Calculated properties

We ran HSE06 ΔSCF on r2SCAN geometries on an In atom (neighbours O at 2.14, 2.22, 2.27, 2.37 and 2.45 Å; H at 1.81 Å; nearest metal Zn at 3.09 Å; 1.81 Å from the defect) at an O vacancy holding one H (charge -1; as H on metal; the missing O was bonded to 2 In and 2 Zn; nearest metals Zn at 1.6 Å, In at 1.9 Å, Zn at 2.3 Å, In at 2.8 Å and Zn at 3.5 Å) in amorphous In-Ga-Zn oxide (In:Ga:Zn = 1:1:2) (remark: not checked against measurements; a learned potential made the glass; metals trap two of the electrons, and in HSE06 such forms are almost never as stable as charge +1; without the cell's charged background, about 0.2 eV higher per unit of positive charge) and found that its ΔBE(In 3d) relative to the In mean in the defect-free film is 0.19 eV. We ran CCSD(T)//ωB97X-D3(BJ) on the formation of the SnCl(NH₃)⁺/Cl⁻ ion pair in electron collisions with free SnCl₂(NH₃) molecules (remark: not checked against measurements) and found that its thermodynamic threshold (T = 0 K) is 6.79 eV. When an O atom (neighbours Ga at 1.87 Å (which has 4 O), Zn at 2.01 Å (4 O), In at 2.09 Å (5 O); 2.37 Å from the defect) at an O vacancy (charge +2; the missing O was bonded to 2 In and 1 Zn; nearest metals Zn at 2.1 Å, In at 2.4 Å, In at 2.4 Å, Zn at 3.0 Å and In at 3.3 Å) in amorphous In-Ga-Zn-O (In:Ga:Zn = 5:1:6) (1 eV broadening, energy scale calibrated to ZnO's measured peak) is calculated with LAK with a full core hole on r2SCAN geometries (remark: not checked against measurements; a learned potential made the glass; includes a lasting rearrangement of the glass), the O K-edge XAS peak cross-section (1st of 3 peaks) is 0.73 Mb, the O K-edge absorption cross section at the 2nd of 3 peaks is 1.07 Mb and the O K-edge XANES intensity at the top of peak 3 of 3 (as a cross section) is 0.43 Mb. We ran r2SCAN+rVV10 on t-Hf₀.₅Zr₀.₅O₂:Gd (P42/nmc) with 12.5% Gd on the cation sublattice and 3.12% charge-compensating V_O on the O sublattice (stress-free, one quasi-random Hf14Zr14Gd4O62 cell) (remark: the tetragonal cell is distorted, and is tetragonal only on average; nearer to cubic than to tetragonal) and found that its crystallographic density is 8.279 g cm⁻³ and its ω_eff of the polar phonons is 253 cm⁻¹. When SiCl₂F₂_ads → SiCl₂F_ads + F_ads on silicon-terminated tetragonal WSi₂(112) is calculated with optB88-vdW//rev-vdW-DF2 (remark: the same calculation in rev-vdW-DF2 missed its lab check), the energy barrier for the surface reaction from the adsorbed initial state is 1.06 eV and the TS energy vs. gas-phase reactant is 0.64 eV. When Sc,F-codoped polar orthorhombic ZrO₂ (Pca2₁) with Sc on 6.25% of cation sites and F on 3.12% of anion sites (stress-free, one quasi-random Zr30Sc2O62F2 cell) is calculated with r2SCAN (remark: not checked against measurements), the lattice constant a is 5.282 Å, the b is 5.069 Å and the c-axis lattice parameter is 5.101 Å. When a Ga atom (bonded to 4 O at 1.80 to 1.91 Å) in amorphous InGaZnO4 of low density (4.75 g/cm³) (defect-free, quenched sample 2) is calculated with LAK on r2SCAN geometries (remark: such values missed their lab check; a learned potential made the glass), the ⁷¹Ga NMR quadrupolar coupling parameter C_Q is -19.9 MHz. When the prereaction complex for gas-phase formation of SiH₂ClN(CH₃)₂ and HCl from SiH₂Cl₂ and HN(CH₃)₂ by protonolysis (singlet) is calculated with ωB97X-D3(BJ), the r_H–Cl (bond formed during the reaction) is 2.80 Å and the Mayer bond index of the H-Cl bond that the reaction creates is 0.00. We ran ωB97M-V//ωB97X-D3(BJ) on gaseous MnCl(CO)5 (name: pentacarbonylchloromanganese) (remark: not checked against measurements; the double hybrid and the other functionals disagree) and found that its first vertical ionization energy is 8.75 eV and its vertical electron affinity (VEA) is 0.25 eV. When boron-doped wurtzite GaN (8.33% of cation sites) ((0001) film at +1% biaxial strain, one quasi-random Ga44B4N48 cell, uniform polarization reversal through the layered hexagonal structure) is calculated with HSE06 on r2SCAN+rVV10 geometries (remark: not checked against measurements), the energy barrier to polarisation reversal, ΔEb is 444.8 meV per formula unit. We ran TASK on r2SCAN geometries on InGaZnO₄:Hf (R3m, 11.1% substitution on the In site, [Hf] = 1.4×10²¹ cm⁻³) (crystal with Ga and Zn in separate layers, periodic array of neutral dopants, at the undoped r2SCAN lattice, site symmetry m, no spin-orbit coupling) (remark: not checked against measurements; another form is close in energy, and other methods may prefer it) and found that its penetration of the Fermi level into the conduction band of the impurity-free host with as many electrons in a uniform positive background is 1.262 eV. When single In adatom on suspended monolayer 1H (trigonal prismatic) MoS₂ with one Mo site occupied by Re is calculated with RPBE on r2SCAN+rVV10 geometries (remark: not checked against measurements), the ΔE‡ for passage through the sheet, relative to the landing site is 6.26 eV. We ran r2SCAN+rVV10 on the reaction Hf(MeCp)2Me(OMe) → C14H19HfO* + H* (by C-H scission; Hf(MeCp)2Me(OMe) = methoxo(methyl)bis(methylcyclopentadienyl)hafnium) at a full inhibitor layer of bis(dimethylamino)dimethylsilane (bound by SiMe2(NMe2)2 → SiC4H12N* + C2H6N*; 1.3 per nm²) on clean (110) facet of W (1.48 nm² cell) (remark: not checked against measurements; the inhibitors move aside, over an unknown barrier) and found that its saddle-point energy relative to the isolated reactants is 0.53 eV, its energy barrier with respect to the adsorbed state is 1.32 eV, its inhibitor-induced shift in transition-state energy (inhibited minus uninhibited surface, each at its best site) is 3.47 eV and its ΔE, separated reactants → adsorbed products is -0.57 eV. When the aqueous conversion of [Hf(C2H4NO2)(OH)3(H2O)2] (distorted pentagonal bipyramidal, singlet, ligand bound by 1 O on N and 1 carbonyl O, protonated at amide N) to [Hf(C2H4NO2)(OH)3] (trigonal bipyramidal, singlet, ligand bound by 1 O on N and 1 carbonyl O, protonated at amide N) (balanced by liquid water; ligand, in any protonation state: acetohydroxamate) is calculated with ωB97M-V/SMD//B3LYP-D4 with no outer waters (remark: not checked against measurements), the standard Gibbs free energy change at 25 °C is -1.0 kJ mol⁻¹. When Niᵢ in Ni₂Si in Pnma, No. 62 is calculated with PBEsol + transition-state theory with r2SCAN vibrations (remark: the same calculation in r2SCAN missed its lab check on diffusion in compounds), the log10(D_defect,b / cm² s⁻¹) at 300 °C is -5.4. We ran r2SCAN+rVV10 on the band of the bend of CH bonded to two C (mixed with the C-C stretch of CH bonded to two C; the highest in wavenumber of 9 such; one mode per cell) at the reacting site after the step OH* + aniline → NHPh* + H2O on hydroxylated monoclinic HfO2(-111), with 2.3 terminal OH and 2.3 bridging OH per nm² (1.3 nm² cell) (remark: not checked against measurements; the product may have lower forms) and found that its absolute IR intensity A per cell (E-field perpendicular to the surface) is 17 km/mol.